We ran r2SCAN+rVV10 on the band of the rock of CH3 bonded to Si (mixed with the antisymmetric Si-C stretch of CH3 bonded to Si; motion of the slab's own bonds; the 3rd highest in wavenumber of 3 such; 3 modes per cell) at the reacting site after the step O-H* + SiMe3Cl → O-SiMe3* + HCl on SiO2 (amorphous, surface OH: 4.1 nm⁻²) (1.5 nm² surface cell) (remark: one small patch, and a learned potential made the glass; the product may have lower forms; less sure, as it couples to atoms that were held) and found that its portion of the band attributable to the stated motion is 46 %.